| formula | symmetry | functional | remark | result |
|---|---|---|---|---|
| TaY2C2 | C2/c | DFT (r2SCAN) | - | elastic constant (C44) 72.8 GPa; elastic constant (C55) 116 GPa; elastic constant (C66) 78.1 GPa; elastic constant (C15) -21.3 GPa; elastic constant (C25) 12.8 GPa; elastic constant (C35) -18.8 GPa |
| AgCr(PO4)2 | P-1 | r2SCAN+U | - | elastic constant (C11) 105 GPa; elastic constant (C12) 45.2 GPa; elastic constant (C13) 31.5 GPa; elastic constant (C22) 183 GPa; elastic constant (C23) 45.3 GPa; elastic constant (C33) 119 GPa |
| CrTiSe4 | P2/m | r2SCAN+rVV10 | - | elastic constant (C44) 6.1 GPa; elastic constant (C55) 6.1 GPa; elastic constant (C66) 32.5 GPa; elastic constant (C15) 0.5 GPa; elastic constant (C25) -0.2 GPa; elastic constant (C35) 0.1 GPa |
| Ir5MgSc4 | P4/mmm | DFT (r2SCAN) | - | elastic constant (C11) 280 GPa; elastic constant (C12) 123 GPa; elastic constant (C13) 122 GPa; elastic constant (C33) 283 GPa; elastic constant (C44) 91.3 GPa; elastic constant (C66) 96.7 GPa |
| TiV4Mn5 | P4/mmm | DFT (r2SCAN) | - | elastic constant (C11) 216 GPa; elastic constant (C12) 12.1 GPa; elastic constant (C13) 7.2 GPa; elastic constant (C33) 158 GPa; elastic constant (C44) 80.5 GPa; elastic constant (C66) 79.0 GPa |
| InV3C2 | P63/mmc | DFT (r2SCAN) | - | elastic constant (C11) 367 GPa; elastic constant (C12) 71.0 GPa; elastic constant (C13) 99.6 GPa; elastic constant (C33) 337 GPa; elastic constant (C44) 123 GPa |
| C11H12ClFN2O2 | P-1 | r2SCAN+rVV10 | - | elastic constant (C44) 5.3 GPa; elastic constant (C55) 10.2 GPa; elastic constant (C66) 6.6 GPa; elastic constant (C14) -0.3 GPa; elastic constant (C15) -1.1 GPa; elastic constant (C16) 1.4 GPa |
| WK2O3S | C2/m | DFT (r2SCAN) | elastically unstable | elastic constant (C46) -4.3 GPa |
| VBa5N5 | C2/m | r2SCAN+rVV10 | - | elastic constant (C11) 80.2 GPa; elastic constant (C12) 27.1 GPa; elastic constant (C13) 10.9 GPa; elastic constant (C22) 85.0 GPa; elastic constant (C23) 19.6 GPa; elastic constant (C33) 37.2 GPa |
| ZnY | Pnma | DFT (r2SCAN) | - | elastic constant (C44) 43.7 GPa; elastic constant (C55) 18.1 GPa; elastic constant (C66) 52.0 GPa |
| SnZn3Ir2Ca2 | Cm | DFT (r2SCAN) | - | elastic constant (C44) 41.9 GPa; elastic constant (C55) 25.4 GPa; elastic constant (C66) 26.1 GPa; elastic constant (C15) 2.7 GPa; elastic constant (C25) -3.5 GPa; elastic constant (C35) -8.4 GPa |
| FeNi6Ga | P4/mmm | DFT (r2SCAN) | - | elastic constant (C11) 287 GPa; elastic constant (C12) 162 GPa; elastic constant (C13) 169 GPa; elastic constant (C33) 283 GPa; elastic constant (C44) 142 GPa; elastic constant (C66) 140 GPa |
| CrRh2Si | I4/mmm | DFT (r2SCAN) | - | elastic constant (C11) 287 GPa; elastic constant (C12) 212 GPa; elastic constant (C13) 186 GPa; elastic constant (C33) 351 GPa; elastic constant (C44) 129 GPa; elastic constant (C66) 167 GPa |
| V12Sr16O39 | P1 | r2SCAN+U | - | elastic constant (C45) 0.0 GPa; elastic constant (C46) -0.1 GPa; elastic constant (C56) -0.1 GPa |
| V3IrO9 | C2/c | r2SCAN+U | - | elastic constant (C11) 66.6 GPa; elastic constant (C12) 37.6 GPa; elastic constant (C13) 21.3 GPa; elastic constant (C22) 101 GPa; elastic constant (C23) 41.8 GPa; elastic constant (C33) 73.8 GPa |
| NbSiTe | P4/nmm | r2SCAN+rVV10 | - | elastic constant (C11) 197 GPa; elastic constant (C12) 42.1 GPa; elastic constant (C13) 24.5 GPa; elastic constant (C33) 57.6 GPa; elastic constant (C44) 13.0 GPa; elastic constant (C66) 96.1 GPa |